Computed values

With RPBE on rescaled r2SCAN geometries, we obtain for F bound to the B vacancy in ZrB2 (P6/mmm, no. 191) (remark: not checked against measurements) a log₁₀(N_vac/N_host) for a trapped F fraction of 0.5 at T = 100 °C of -45.0, a log₁₀(N_vac/N_host) for a trapped F fraction of 0.5 at T = 400 °C of -25.2 and a log₁₀(N_vac/N_host) for a trapped F fraction of 0.5 at T = 800 °C of -16.0.
Calculations on F bound to the Ti vacancy in TaTiN2 (I4_1/amd, no. 141) with RPBE on rescaled r2SCAN geometries (remark: not checked against measurements; the real crystal is probably full of vacancies, unlike this ideal one) yield a log₁₀(N_vac/N_host) for a trapped F fraction of 0.5 at T = 100 °C of -19.8, a log₁₀(N_vac/N_host) for a trapped F fraction of 0.5 at T = 400 °C of -11.2 and a log₁₀(N_vac/N_host) for a trapped F fraction of 0.5 at T = 800 °C of -7.2.